First-principles data

PBE gives a (100)-oriented surface of LaSi2TaO8 in #119 (film 10.3 angstroms in thickness) (remark: doubtful: it includes the strain energy of another functional's geometry) a surface energy of 0.36 J m⁻².

PBEsol predicts that a (11-20)-oriented surface of Cd2SSe in #156 (film 8.4 angstroms in thickness) has a surface energy of 0.33 J m⁻².

PBEsol gives a (11-20)-oriented surface of AgScS2 in #160 (film 3.7 angstroms in thickness) a surface energy of 0.46 J m⁻².

SevenNet-l3i5 (machine-learned potential) predicts that a (111)-oriented surface of L12 FePd3 (film 6.6 angstroms in thickness) has a surface energy of 1.32 J m⁻².

MACE-MPA-0 (machine-learned potential) predicts that the (11-20) surface of KSbO3 in R-3 (5.5 Å film) has a surface energy of 0.55 J m⁻².

SevenNet-0 (machine-learned potential) predicts that a (101)-oriented surface of Ni2B in #140 (film 8.0 angstroms in thickness) has a surface energy of 1.96 J m⁻².

PET-MAD-S 1.6 (machine-learned potential) gives the (10-10) surface of ScAlN2 in R-3m (3.5 Å film) a surface energy of 2.44 J m⁻².

r2SCAN gives a (001)-oriented surface of C54 TiSi2 in #70 (film 17.0 angstroms in thickness) a surface energy of 2.02 J m⁻².

PBEsol predicts that a (100)-oriented surface of PtGe2 in #58 (film 14.4 angstroms in thickness) has a surface energy of 1.69 J m⁻².

PBEsol gives a (001)-oriented surface of beta-Bi2O3 (film 11.1 angstroms in thickness) a surface energy of 0.58 J m⁻².

PET-MAD-S 1.6 (machine-learned potential) gives a (11-20)-oriented surface of AlNbTiC in #164 (film 4.6 angstroms in thickness) a surface energy of 2.67 J m⁻².

EAM (force field) predicts that a (111)-oriented surface of Au in #229 (film 16.2 angstroms in thickness) has a surface energy of 1.56 J m⁻². In the lab, Au (Fm-3m) shows a mean surface energy of 1.39 J/m² (polycrystal).

WC gives a (010)-oriented surface of Sb4SeTe5 in #12 (film 4.2 angstroms in thickness) (remark: doubtful: it includes the strain energy of another functional's geometry) a surface energy of 0.26 J m⁻².

r2SCAN predicts that a (110)-oriented surface of stishovite (SiO2) (film 15.0 angstroms in thickness) has a surface energy of 1.43 J m⁻². Measurements on SiO2 (amorphous) find a mean surface energy of 0.27 J/m² (surface enthalpy).

RPBE+D3(BJ) gives a (11-20)-oriented surface of ZnHgTe2 in #156 (film 8.9 angstroms in thickness) (remark: doubtful: it includes the strain energy of another functional's geometry) a surface energy of 0.47 J m⁻².

PBE predicts that a (001)-oriented surface of PdCo in #227 (film 3.8 angstroms in thickness) has a surface energy of 1.70 J m⁻².

PW91 predicts that a (001)-oriented surface of PtZrSi in #62 (film 15.2 angstroms in thickness) (remark: doubtful: it includes the strain energy of another functional's geometry) has a surface energy of 2.41 J m⁻².

PW91 gives a (11-20)-oriented surface of WP in #187 (film 8.0 angstroms in thickness) (remark: doubtful: it includes the strain energy of another functional's geometry) a surface energy of 2.31 J m⁻².

PBE gives a (100)-oriented surface of Zn4MgS5 in #82 (film 12.8 angstroms in thickness) (remark: doubtful: it includes the strain energy of another functional's geometry) a surface energy of 0.86 J m⁻².

PET-OMat-S (machine-learned potential) gives a (100)-oriented surface of NiCoGeSi in #4 (film 9.0 angstroms in thickness) a surface energy of 1.12 J m⁻².

SevenNet-l3i5 (machine-learned potential) predicts that a (10-10)-oriented surface of L11 CuNi in #166 (film 5.7 angstroms in thickness) has a surface energy of 1.81 J m⁻².

PBEsol gives a (010)-oriented surface of FeHfSi in #62 (film 5.9 angstroms in thickness) (remark: doubtful) a surface energy of 2.85 J m⁻².

r²SCAN+rVV10 gives a (010)-oriented surface of NbTa2CN2 in #38 (film 18.3 angstroms in thickness) (remark: doubtful: it includes the strain energy of another functional's geometry) a surface energy of 3.69 J m⁻².

PET-MAD-S 1.6 (machine-learned potential) predicts that the (0001) surface of 4H-Ag in P63/mmc (11.7 Å film) has a surface energy of 0.91 J m⁻². Measurements on Ag (Fm-3m) find a mean surface energy of 1.14 J/m² (crystal-vapour).

PET-OMAD-S (machine-learned potential) gives a (001)-oriented surface of triclinic RuP4 (film 18.5 angstroms in thickness) a surface energy of 1.60 J m⁻².

EAM (force field) gives a (110)-oriented surface of MoW2Ta2 in #107 (film 4.6 angstroms in thickness) a surface energy of 2.19 J m⁻².

PET-OMat-S (machine-learned potential) predicts that the (010) surface of In3GaP2As2 in Cm (6.2 Å film) has a surface energy of 0.55 J m⁻².

PBEsol predicts that the (100) surface of BaSrHf2O6 in I-42m (5.8 Å film) has a surface energy of 1.13 J m⁻².

PET-OMat-S (machine-learned potential) gives a (11-20)-oriented surface of BiSnCu2 in #187 (film 4.2 angstroms in thickness) a surface energy of 0.58 J m⁻².

PBEsol gives the (010) surface of Li2PdO2 in Immm (5.7 Å film) (remark: doubtful: it includes the strain energy of another functional's geometry) a surface energy of 0.70 J m⁻².

PET-OMat-S (machine-learned potential) predicts that a (11-20)-oriented surface of NiPtFe in #156 (film 4.0 angstroms in thickness) has a surface energy of 2.10 J m⁻².

PBE predicts that a (010)-oriented surface of AlBN2 in #8 (film 5.3 angstroms in thickness) has a surface energy of 1.66 J m⁻².